Simulation summary

Formula; Symmetry; Theory; Elastic shear modulus [GPa]; Young modulus [GPa]; Poisson's ratio σ; Mass density [g/cm3]; Modulus of hydrostatic compression [GPa]; Elastic anisotropy (universal index)
Zr2MnCoIr2Al2; P-4m2, no. 115; r²SCAN; 71.6; 188; 0.31; 9.77; 169; 0.91